Calculated properties

the Boltzmann equation for a metal (r2SCAN, scaled by Ziman's formula, with PBEsol's spin-orbit correction) predicts that indium monotelluride (InTe) in Fm-3m (spin-orbit: if heavy) has a phonon-limited electrical resistivity at 77 K from the Ziman formula of 5.45 uOhm cm. DFT (r2SCAN) predicts that GaCd₄Hg₂Li in I4/mcm has an atomic volume of 21.4 Å^3/atom. DFT (r2SCAN) predicts that the (100) surface of B2O3 in I213 has a surface formation energy of 0.58 J m-2. Experiment gives B2O3 (phase not stated) a mean surface energy of 0.096 J/m² (solid). r2SCAN+rVV10 predicts that the (111) surface of W₂Hf₂BaK₃O₁₂ in P-4m2 has a surface formation energy of 1.54 J m-2.